According to transition-state theory on ωB97M-V//r2SCAN+rVV10, the reaction NH2* + aniline → NHPh* + NH3 on a-Si<sub>2</sub>N<sub>2</sub>O surface with 1.7 NH<sub>2</sub> nm⁻², 3.4 OH nm⁻² and 3.4 NH nm⁻² (1.18 nm² supercell, gas pressure 10 Pa) (remark: not checked against measurements; its edge-sharing tetrahedra may be unusually reactive; one patch of a glass that a learned potential made; the slab has a lower form) has a Arrhenius activation energy of desorption of the gaseous product (250 °C) of 0.29 eV and a log10 of the rate constant of desorption of the gaseous product in s⁻¹ (250 °C) of 12.1.
At the PBEsol (partly with r2SCAN force constants) + T-matrix and Boltzmann transport level, O-site Si (Si<sub>O</sub>) in α-Al<sub>2</sub>O<sub>3</sub> (R-3c) (defect charge +4, off-center Si resembling an interstitial next to a vacancy, scattering by free carriers excluded, 1e20 defects per cm³, mean over crystal directions) (remark: the same calculation in r2SCAN missed its lab check on dopants that give free carriers; the defect's scattering is probably a little low) shows a lattice thermal conductivity at 200 K of 36.1 W/(m K), a lattice thermal conductivity at 400 K of 18.0 W/(m K) and a lattice thermal conductivity at 600 K of 12.8 W/(m K).
According to HSE06//r2SCAN+rVV10, 3.7 HCl per nm² adsorbed on hydroxylated wurtzite ZnO(0001) with 5.6 bridging OH per nm² (simulation cell with a 1.08 nm² cross-section parallel to the surface) (remark: a rebuilt layer, which a real surface needn't reach; the polar slab has an unscreened field) has a shift of the vacuum level from the unmodified surface (against the potential deep in the slab) of 2.51 eV.
According to ωB97M-V//r2SCAN+rVV10, the reaction O-H* + InMe3 → O-InMe2* + CH4 (first ligand exchange) on α-cristobalite SiO<sub>2</sub>(101) with single silanols (one OH per surface Si) at 4.9 per nm² (cell cross-section 1.63 nm² parallel to the surface) (remark: not checked against measurements) has an adsorption energy before reaction (negative if bound) of -0.85 eV, a reaction energy (from the separated reactants to the separated products) of -1.85 eV, a reaction energy (from the separated reactants to the adsorbed products, before desorption) of -2.02 eV and a desorption energy of the gaseous product of 0.17 eV.
According to HSE06 on r2SCAN geometries, the 28 Ga atoms in amorphous In-Ga-Zn-O (In:Ga:Zn = 2:2:1) (pristine, quenched model 3) (remark: such values missed their lab check; a learned potential made the glass) has a mean size of the quadrupole coupling C_Q of ⁷¹Ga (over all) of 17.7 MHz, a mean size of the quadrupole coupling C_Q of ⁷¹Ga (over the 18 bonded to 4 O) of 18.7 MHz and a mean size of the quadrupole coupling C_Q of ⁷¹Ga (over the 10 bonded to 5 O) of 16.1 MHz.
At the transition-state theory on r2SCAN+rVV10 level, 1-octanethiol adsorbed on clean Cu(111) (1.48 nm² supercell, gas pressure 10 Pa) shows a log10 of the equilibrium fractional coverage by the intact molecule, ignoring reactions (250 °C) of -0.1.
At the HSE06 ΔSCF on r2SCAN geometries level, In-site Ag (Ag<sub>In</sub>) in c-In<sub>2</sub>O<sub>3</sub> (charge 0, on the In site with 6 O at 2.13 to 2.23 Å, atom: In with 6 O at 2.06 to 2.25 Å, 3.9 Å from the defect) (remark: such values missed their lab check, which had only other elements) shows a core-level In 3d binding-energy shift (relative to the same site in the perfect crystal) of -0.19 eV and a core-level In 3d binding-energy shift (relative to the mean over In's sites in the perfect crystal) of -0.18 eV.
At the ωB97M-V//ωB97X-D3(BJ) level, gaseous MoO2(NEt2) (name: (diethylamido)dioxomolybdenum) shows a Mo 4d share of the orbital emptied by vertical ionization of 59 %, a Mo 5s share of the orbital emptied by vertical ionization of 19 %, a O 2p share of the orbital emptied by vertical ionization of 16 %, a share of the orbital emptied by vertical ionization that lies outside the free atoms' occupied shells of 5 % and a root-mean-square radius of the orbital emptied by vertical ionization of 1.4 Å.
At the r2SCAN-D4/SMD//B3LYP-D4 level, Hf–O bond cleavage by H<sub>3</sub>PO<sub>4</sub> in the hafnium silicate cluster model Hf(OH)<sub>3</sub>-OSi(OH)<sub>3</sub> in aqueous solution (explicit solvation by 3 further H2O, 1 mol dm⁻³ etchant, mechanism in which the metal first coordinates the new ligand) (remark: this method missed its lab check; the metal has fewer neighbors than in many solids, so may react far more easily than its film; the metal may hold too few waters; ωB97M-V's barriers on metals are below measured ones; forms with a further bridge, which can be much lower, were left out) shows a Gibbs energy barrier at 25 °C (largest rise from the reactants or any minimum reached first, even off the path) of 54.5 kJ/mol and a log10 of the Eyring rate per bond in s⁻¹ (25 °C, 1 mol/L of etchant) of 3.2.
At the PBE0-D3(BJ) level, gaseous GaH2(OiPr) shows a dipole moment of 1.06 D, a HOMO energy of -7.82 eV, a calculated HOMO-LUMO gap of 6.59 eV, a zero-point energy of 292.8 kJ/mol, a standard entropy at 298 K of 358 J/(mol K) and a harmonic wavenumber of the strongest infrared band of 2040 cm-1.
According to transition-state theory on CCSD(T)//PBE0-D3(BJ), the gas-phase reaction InH2(SiH3) → InH + SiH4 (remark: not checked against measurements) has a log10 of the high-pressure rate constant in s⁻¹ (200 °C) of -3.6, a log10 of the high-pressure rate constant in s⁻¹ (300 °C) of -0.9 and a log10 of the high-pressure rate constant in s⁻¹ (400 °C) of 1.0.
At the rev-vdW-DF2 level, CHNC(CH₃)NC* + O* -> CNC(CH₃)NC* + OH* on Co (0001) (remark: not checked against measurements) shows a reaction energy (each species adsorbed separately) of -0.24 eV.
According to PBEsol on rescaled r2SCAN geometries, the F_Mo–O_i pair (with F off-center) in Mo (Im-3m) (108-site supercell, F–O distance 2.87 Å, no shared host neighbors, F coordinated by 5 Mo and O by 4 Mo) (remark: not checked against measurements; may include binding to the vacancy beside F; the interaction reaches far, so further shells and periodic images may matter) has a binding energy (positive if they attract) of 1.264 eV.
According to r2SCAN with HSE06 band edges, Zn-site In (In<sub>Zn</sub>) in inverse spinel SnZn<sub>2</sub>O<sub>4</sub> (P4<sub>1</sub>22) (Wyckoff 4a site with 6 O neighbours, mean distance 2.13 Å, chemical potentials set to the elemental phases) (remark: not checked against measurements) has a formation energy with Fermi level in mid gap of -1.05 eV and a most stable charge with Fermi level in mid gap of 1 e.
At the detailed balance with unit sticking on r2SCAN+rVV10//rev-vdW-DF2 level, adsorbed Al(CH<sub>3</sub>)<sub>2</sub>F on Al/Ni-terminated NiAl(110) (remark: the same calculation in rev-vdW-DF2 missed its lab check on binding energies) shows a log10 of the desorption rate constant in s⁻¹ (200 °C) of 2.4, a log10 of the desorption rate constant in s⁻¹ (300 °C) of 5.0 and a log10 of the desorption rate constant in s⁻¹ (400 °C) of 6.8.
According to r2SCAN + T-matrix and Boltzmann transport, Zn-site Nb (Nb<sub>Zn</sub>) in GaInZnO<sub>4</sub> (R3m) (ordered approximant, 1e20 defects/cc, each with charge +3, excl. free-carrier scattering, directional avg.) (remark: this method missed its lab check on dopants that give free carriers; the defect's scattering is probably a little low; the real, disordered material conducts heat much less well) has a lattice thermal conductivity at 300 K (with only the defect's force-constant change) of 17.8 W/(m K).
According to scalar-relativistic r2SCAN, a pair of neutral Ge and Ir atoms in vacuum (spin treatment: unrestricted, state: lowest found) has a net number of unpaired spins (0.8 Å apart) of 1, a net number of unpaired spins (0.9 Å apart) of 1, a net number of unpaired spins (1 Å apart) of 1, a net number of unpaired spins (1.1 Å apart) of 1, a net number of unpaired spins (1.2 Å apart) of 1 and a net number of unpaired spins (1.3 Å apart) of 1.
According to optB88-vdW//rev-vdW-DF2, the reaction 3 Mo(CO)6(g) + 2 SiH2Cl2(g) → Mo3Si(s) + SiCl4(g) + 18 CO(g) + 2 H2(g) (remark: this method missed its lab check, putting depositions too far uphill) has an electronic reaction energy of 14.03 eV, a reaction free energy with each gas at 1 bar (200 °C) of 2.41 eV, a reaction free energy with each gas at 1 bar (300 °C) of 0.21 eV and a reaction free energy with each gas at 1 bar (400 °C) of -1.96 eV.
According to rev-vdW-DF2, SF<sub>6</sub> over a complete fcc-hollow H adlayer on Ru(0001) (molecular adsorption, coverage 0.99 nm⁻²) (remark: not checked against measurements) has an adsorption energy (negative if bound) of -0.19 eV.
At the LAK ΔSCF on r2SCAN geometries level, an O atom (neighbours In at 2.12 Å (which has 6 O), In at 2.19 Å (5 O), In at 2.20 Å (6 O), In at 2.25 Å (6 O)) in amorphous In-Ga-Zn-O (In:Ga:Zn = 3:1:1) (pristine, quenched model 3) (remark: not checked against measurements; a learned potential made the glass) shows a core-level O 1s binding-energy shift (relative to its element's mean in the defect-free film) of -0.02 eV.
At the rev-vdW-DF2//r2SCAN+rVV10 level, BCl3 adsorbed on a-HfO<sub>2</sub> with an OH site density of 6.7 sites/nm² (cell footprint 1.19 nm²) (remark: not checked against measurements; includes a surface proton's move; one patch of a glass that a learned potential made) shows a molecular adsorption energy (negative if bound) of -1.99 eV.
According to r2SCAN+rVV10, the reaction MoO2Br2 → MoO2Br2(HO)* (in which the surface's Si-O bond parts, with what it took from the surface in brackets) on β-Si<sub>3</sub>N<sub>4</sub>(0001) with 6.0 OH/nm² and 6.0 NH/nm² (cell footprint 1.50 nm²) (remark: the slab has a lower form) has a Bader charge of the reacting Si atom at the transition state of 3.23 e and a Bader charge of the reacting Mo atom at the transition state of 2.44 e.
According to r²SCAN, interstitial C in Dy2O3 (Ia-3) (remark: the spin is unsure; a lower state may be missing) has a unpaired electrons (charge -2) of 0.0.
According to HSE06, O-site F (F<sub>O</sub>) in ordered Hf<sub>0.5</sub>Zr<sub>0.5</sub>O<sub>2</sub> (Pc) (polar orthorhombic phase, Hf and Zr in alternate (001) planes, charge 0, spin 1/2, on the O site with 1 Hf and 2 Zr at a mean 2.11 Å, about C1 symmetry, nucleus: O with 2 Hf at 2.13 to 2.18 Å and 2 Zr at 2.14 to 2.18 Å, 2.18 Å from the atom with the most spin) has a principal ¹⁷O hyperfine value (smallest in size) of 4.10 MHz, a principal ¹⁷O hyperfine value (middle in size) of 5.52 MHz, a principal ¹⁷O hyperfine value (largest in size) of -14.7 MHz and a core-polarization part of the isotropic ¹⁷O hyperfine coupling of 3.63 MHz.
At the HSE06-D3(BJ)//r2SCAN+rVV10 level, the reaction EtOH → OEt* + H* (by O-H scission; EtOH = ethanol) on wz-CoO(0001) with 5.7 bridging OH nm⁻², as a model of the native oxide on cobalt (cell footprint 1.40 nm²) (remark: not checked against measurements) shows a reaction energy (from the separated reactants to the adsorbed products) of -1.27 eV.
According to rev-vdW-DF2, Si<sub>2</sub>H<sub>6</sub>* dissociation to SiH<sub>3</sub>SiH<sub>2</sub>* + H* over Si-precovered, Si-terminated CoSi<sub>2</sub>(111) (16.1 adatoms/nm²) (1.12 nm² of surface per periodic cell) (remark: this method missed its lab check on clean surfaces' barriers; the clean surface's value is doubtful; it binds differently on the clean surface) has an energy of the transition state less that on the clean surface, both relative to the gas of 0.76 eV.
At the r2SCAN+rVV10 level, P42/nmc-phase ZrO<sub>2</sub> with 3.12% Sn cation substitution and uncompensated vacancies on 3.12% of the O sites (unstressed, disorder represented by a single Zr<sub>31</sub>SnO<sub>62</sub> quasirandom cell) (remark: not checked against measurements) shows a Hill bulk modulus of 185 GPa and a Hill shear modulus of 62 GPa.
According to ωB97M-V//ωB97X-D3(BJ), the gas-phase dissociation MoCl(PMe3)⁻ → Mo(PMe3)⁻ + Cl (remark: not checked against measurements) has a dissociation energy at 0 K of 5.34 eV.
At the PBE0-D3(BJ)//ωB97X-D3(BJ) level, the gas-phase ion-pair formation e⁻ + HfBr2 → HfBr⁺ + Br⁻ + e⁻ (remark: not checked against measurements) shows a thermochemical threshold energy at 0 K of 8.20 eV.
According to PBEsol ΔSCF on r2SCAN geometries, Ge-site Al (Al<sub>Ge</sub>) in tetragonal GeO<sub>2</sub> (charge -1, atom: O with 2 Ge at 1.85 to 1.86 Å and 1 Al at 1.88 Å, 1.9 Å from the defect) (remark: such values missed their lab check) has a core-level O 1s binding-energy shift (relative to the perfect crystal) of -0.68 eV.
According to ωB97M-V//ωB97X-D3(BJ), gas-phase dissociative attachment (e + CHF<sub>2</sub>CF<sub>2</sub>CH<sub>2</sub>F → CH<sub>2</sub>F⁻ + CHF<sub>2</sub>CF<sub>2</sub>) (parent molecule: 1,1,2,2,3-pentafluoropropane) (remark: not checked against measurements) has a thermochemical threshold energy at 0 K of 3.84 eV.
According to LDA on r2SCAN+rVV10 geometries, a free-standing (011) film of 4 cation layers cut from polar orthorhombic (Pca21) ZrO2 (polar axis c, with 1 × (OH⁻ added on the positive face and H⁺ added on the negative face) per 38 Å² cell) (remark: not checked against measurements; sensitive to the arrangement of H) has a vacuum level at the polarization's positive face minus that at its negative face of 0.89 eV.